Simulation summary

ωB97X-D3(BJ) gives gaseous Rh(acac) (name: (acetylacetonato)rhodium) (remark: a ground state's spin is unsure) a Hirshfeld charge on Rh of 0.26 e and a Hirshfeld charge of the acetylacetonate ligand of -0.26 e.
ωB97X-D3(BJ) predicts that gaseous Rh(CO)(NH3)⁺ (triplet, cation of: ammine(carbonyl)rhodium) (remark: a ground state's spin is unsure) has a Hirshfeld charge on Rh of 0.56 e, a total Hirshfeld charge of the carbon monoxide ligand of 0.12 e, a Hirshfeld fragment charge of the coordinated ammonia molecule of 0.32 e, a Hirshfeld spin population ρ<sub>spin</sub>(Rh) of 1.94, a Hirshfeld spin population of the CO ligand of 0.03 and a Hirshfeld spin population of the ammine ligand of 0.03.
ωB97X-D3(BJ) predicts that gaseous RhCl(CO)3 (name: tricarbonylchlororhodium) has a Hirshfeld charge on Rh of 0.20 e, a Hirshfeld charge on Cl of -0.33 e, a lowest Hirshfeld charge on any carbonyl ligand of -0.02 e and a most positive Hirshfeld fragment charge of any coordinated CO of 0.08 e.
ωB97X-D3(BJ) predicts that gaseous RhMeF⁺ (triplet, cation of: fluoro(methyl)rhodium) has a Hirshfeld charge on Rh of 0.95 e, a charge on the methyl ligand from Hirshfeld population analysis of 0.23 e, a Hirshfeld charge on F of -0.18 e, a Hirshfeld spin population ρ<sub>spin</sub>(Rh) of 1.76, a Hirshfeld-partitioned spin population of the methyl fragment of 0.01 and a Hirshfeld spin population ρ<sub>spin</sub>(F) of 0.23.
ωB97X-D3(BJ) predicts that gaseous RhS⁺ (quintet, cation of: rhodium monosulfide) has a Hirshfeld charge on Rh of 0.79 e, a Hirshfeld charge on S of 0.21 e, a Hirshfeld spin population ρ<sub>spin</sub>(Rh) of 2.34 and a Hirshfeld spin population ρ<sub>spin</sub>(S) of 1.66.
ωB97X-D3(BJ) predicts that gaseous RhCp(chd)⁺ (doublet, cation of: (1,3-cyclohexadiene)(cyclopentadienyl)rhodium) has a Hirshfeld charge on Rh of 0.44 e, a charge on the Cp moiety from Hirshfeld population analysis of 0.22 e, a Hirshfeld charge on the 1,3-cyclohexadiene ligand of 0.34 e, a Hirshfeld spin population ρ<sub>spin</sub>(Rh) of 0.49, a Hirshfeld ρ<sub>spin</sub>(Cp) of 0.26 and a Hirshfeld spin population on the 1,3-cyclohexadiene ligand of 0.25.
ωB97X-D3(BJ) predicts that gaseous RhOBr2⁺ (triplet, cation of: dibromooxorhodium) has a Hirshfeld charge on Rh of 0.66 e, a Hirshfeld charge on O of -0.07 e, a Hirshfeld charge per Br atom of 0.21 e, a Hirshfeld spin population ρ<sub>spin</sub>(Rh) of 0.84, a Hirshfeld spin population ρ<sub>spin</sub>(O) of 0.47 and a Hirshfeld spin population on each Br atom of 0.34.
ωB97X-D3(BJ) predicts that gaseous Rh(EtCp)(C2H4)2 (name: (ethylcyclopentadienyl)bis(ethylene)rhodium) has a Hirshfeld charge on Rh of 0.36 e, a Hirshfeld partial charge on the C5H4Et ligand of -0.09 e and a Hirshfeld charge on each ethylene ligand of -0.14 e.
ωB97X-D3(BJ) predicts that gaseous Rh(dmae)2⁺ (singlet, cation of: bis(2-dimethylaminoethoxo)rhodium) has a Hirshfeld charge on Rh of 0.52 e and a Hirshfeld charge on each 2-dimethylaminoethoxo ligand of 0.24 e.
ωB97X-D3(BJ) predicts that gaseous Rh(NMe2)3⁺ (doublet, cation of: tris(dimethylamido)rhodium) (remark: a structure keeps a stray imaginary mode) has a Hirshfeld charge on Rh of 0.68 e, a q<sub>Hirshfeld</sub> per NMe2 ligand of 0.10 e, a Hirshfeld spin population ρ<sub>spin</sub>(Rh) of 0.88 and a Hirshfeld spin population of each N(CH₃)₂ group of 0.04.
ωB97X-D3(BJ) predicts that gaseous RhF(CO)3⁺ (doublet, cation of: tricarbonylfluororhodium) has a Hirshfeld charge on Rh of 0.63 e, a Hirshfeld charge on F of -0.30 e, a lowest Hirshfeld charge on any carbonyl ligand of 0.18 e, a most positive Hirshfeld fragment charge of any coordinated CO of 0.24 e, a Hirshfeld spin population ρ<sub>spin</sub>(Rh) of 0.96 and a Hirshfeld spin population ρ<sub>spin</sub>(F) of 0.01.
ωB97X-D3(BJ) predicts that gaseous Rh(MeCp)⁺ (doublet, cation of: (methylcyclopentadienyl)rhodium) has a Hirshfeld charge on Rh of 0.55 e, a Hirshfeld charge on the MeCp ligand of 0.45 e, a Hirshfeld spin population ρ<sub>spin</sub>(Rh) of 0.78 and a Hirshfeld spin population on the MeCp ligand of 0.22.